DFT results

Within SCAN+rVV10, Cu3Au-type Ir₃Sc is found to have a V/N of 14.5 Å^3/atom.